First-principles data

formation of [Co(NH3)4(H2O)2]³⁺ from [Co(NH3)3(H2O)3]³⁺ and NH3 in water with loss of H2O; r2SCAN-D4/SMD//B3LYP-D4 with no outer waters (remark: the same calculation in ωB97M-V/SMD missed its lab check; the method's mean absolute error on like measurements is 8.8 log units; a species may have a lower form); log10 of the association constant at 25 °C 9.1
reaction [LaF2(H2O)6]⁺ + F⁻ ⇌ [LaF3(H2O)5] + H2O in aqueous solution; ωB97M-V/SMD//B3LYP-D4 with 12 explicit outer waters (remark: this method missed its lab check; the method's mean absolute error on like measurements is 1.8 log units); log10 of the association constant at 25 °C 2.5; standard Gibbs free energy change for the reaction at 25 °C -14.0 kJ/mol
aqueous-phase ligand substitution [Ni(H2O)6]²⁺ + C4H5NO4²⁻ → [Ni(C4H5NO4)(H2O)3] + 3 H2O, ligand, in any protonation state: iminodiacetate; ωB97M-V/SMD//B3LYP-D4 with 12 explicit outer waters (remark: this method missed its lab check; the method's mean absolute error on like measurements is 1.8 log units; a structure keeps a stray imaginary mode); log10 of the association constant at 25 °C 13.3; standard Gibbs free energy change for the reaction at 25 °C -76.1 kJ/mol
I⁻ binding to [Fe(H2O)6]³⁺ in water to give [FeI(H2O)5]²⁺ and H2O; ωB97M-V/C-PCM//B3LYP-D4 with no outer waters (remark: the same calculation in ωB97M-V/SMD missed its lab check); log10 of the association constant at 25 °C 9.5
reaction [Ni(H2O)6]²⁺ + C4H4NO2⁻ ⇌ [Ni(C4H4NO2)(H2O)5]⁺ + H2O in aqueous solution, ligand, in any protonation state: succinimidate; PBE0-D3(BJ)/SMD//B3LYP-D4 with no outer waters (remark: the same calculation in ωB97M-V/SMD missed its lab check; the method's mean absolute error on like measurements is 8.8 log units); log10 of the association constant at 25 °C 12.2
aqueous ligand exchange [TiCl(H2O)5]²⁺ + Cl⁻ → [TiCl2(H2O)4]⁺ + H2O; PBE0-D3(BJ)/SMD//B3LYP-D4 with no outer waters (remark: the same calculation in ωB97M-V/SMD missed its lab check; the method's mean absolute error on like measurements is 8.8 log units); log10 of the association constant at 25 °C 7.7
formation of [Cr(NH3)3(H2O)3]³⁺ from [Cr(NH3)2(H2O)4]³⁺ and NH3 in water with loss of H2O; LC-ωPBE-D3(BJ)/SMD//B3LYP-D4 with no outer waters (remark: the same calculation in ωB97M-V/SMD missed its lab check; the method's mean absolute error on like measurements is 8.8 log units); log10 of the association constant at 25 °C 8.0
complex formation equilibrium C2H3N3 + [Ni(H2O)6]²⁺ ⇌ [Ni(C2H3N3)(H2O)5]²⁺ + H2O in aqueous medium, ligand, in any protonation state: 1,2,3-triazole; ωB97M-V/SMD//B3LYP-D4 with 12 explicit outer waters (remark: this method missed its lab check; the method's mean absolute error on like measurements is 1.8 log units); log10 of the association constant at 25 °C 2.4; standard Gibbs free energy change for the reaction at 25 °C -13.6 kJ/mol
the aqueous equilibrium [VF6]⁻ + F⁻ ⇌ [VF7]²⁻; PBE0-D3(BJ)/SMD//B3LYP-D4 with no outer waters (remark: the same calculation in ωB97M-V/SMD missed its lab check; the method's mean absolute error on like measurements is 8.8 log units); log10 of the association constant at 25 °C -9.2
the aqueous equilibrium [Co(NO3)(H2O)5]⁺ + NO3⁻ ⇌ [Co(NO3)2(H2O)3] + 2 H2O, ligand, in any protonation state: nitrate; PBE0-D3(BJ)/SMD//B3LYP-D4 with no outer waters (remark: the same calculation in ωB97M-V/SMD missed its lab check; the method's mean absolute error on like measurements is 8.8 log units); log10 of the association constant at 25 °C 0.0
formation of [Co(HO2)(H2O)5]²⁺ from [Co(H2O)6]³⁺ and HO2⁻ in aqueous solution with release of H2O, ligand, in any protonation state: peroxide; r2SCAN-D4/SMD//B3LYP-D4 with no outer waters (remark: the same calculation in ωB97M-V/SMD missed its lab check; the method's mean absolute error on like measurements is 8.8 log units; a ligand is largely a radical, so the oxidation state is only formal); log10 of the association constant at 25 °C 32.8
the aqueous equilibrium [Ni(H2O)6]²⁺ + H2NSO3⁻ ⇌ [Ni(H2NSO3)(H2O)5]⁺ + H2O, ligand, in any protonation state: sulfamate; LC-ωPBE-D3(BJ)/SMD//B3LYP-D4 with no outer waters (remark: the same calculation in ωB97M-V/SMD missed its lab check; the method's mean absolute error on like measurements is 8.8 log units; a structure keeps a stray imaginary mode); log10 of the association constant at 25 °C 4.7